Computed values

Calculations on TiNbCo₆ intermetallic (P6̄m2, no. 187) (+2.25% shear deformation between [0001] and [11̄00]) with revTPSS yield a near-Fermi-level density of states (DOS, window half-width ≈ 0.2 eV) of 0.941 states/eV per atom and a largest on-site spin moment of 0.001 Bohr magnetons.

With MACE-MPA-0+D3(BJ) (machine-learned potential), we obtain for ordered Si₀.₅Ge₁.₅N₂O (P1, no. 1) a bulk elastic modulus of 90 GPa.